## GeS₄Si (space group I4̄, No. 82), substitutional gallium impurity at the silicon site, 1 in every 5 substituted
GGA-PBE results
lattice parameter a: 5.682 Å
lattice constant c: 9.078 Å
mean distance between the dopant and its 4 nearest neighbours: 2.315 Å
relative variation of the volume per atom: 0.336 %

## AlGa₃O₆ (space group R3, No. 146)
vdW-DF2 results
remark: doubtful: it includes the strain energy of another functional's geometry
ΔEf: -2.29 eV/atom

## anti-CdCl2-type Cs₂O(112̄0) surface (space group R3̄m, No. 166), 6.2 Å thick
GGA-PBEsol results
surface energy: 0.22 J/m^2

## CGeSn₂ (space group P4̄m2, No. 115), substitutional phosphorus impurity at the germanium site, 1 in every 8 substituted
r²SCAN results
remark: doubtful
ΔE_sub: -0.51 eV

## wurtzite GaN, neutral interstitial gallium, (0001) biaxial strain ε = +0.75%, 36-atom cell, N-rich limit
LDA results
remark: doubtful: it includes the strain energy of another functional's geometry
defect formation enthalpy ΔHf: 9.10 eV

## MoN₃W₂ (space group R32, No. 155)
GGA-PBE results
density of states within about 0.4 eV of the Fermi energy: 0.559 states/eV per atom

## TaWMo (space group Fmm2), (110) surface, 3.9 Å film
GGA-PBE results
surface energy: 3.07 J/m^2

## BCu₂GaSe₄ (space group I4̄, No. 82)
PET-MAD-S 1.6+D3(BJ) (machine-learned potential) results
B0: 77 GPa

## HfVS4 (space group P2/m), sheet, 4 layers
PBE+D3(BJ) results
E_vac − EF: 5.83 eV

## Mo₂SSe₃ (space group P1̄, No. 2), neutral missing selenium atom (site 3 of 3), 24-atom host supercell
rev-vdW-DF2 results
mean radial displacement of the defect's first coordination shell (positive outward): -0.045 Å
displacement d_max of the most displaced host atom: 0.054 Å

## Co₆Ge₆Mg (space group P6/mmm, No. 191)
r²SCAN results
theoretical bandgap: 0.00 eV

## Bi₂Li₃Na₃ (space group P6̄m2, No. 187), substitutional tellurium impurity at the bismuth site (next to 2 Li and 9 Na), 1 in every 6 substituted
revPBE+D3(BJ) results
remark: doubtful: it includes the strain energy of another functional's geometry
ΔE_sub: -0.65 eV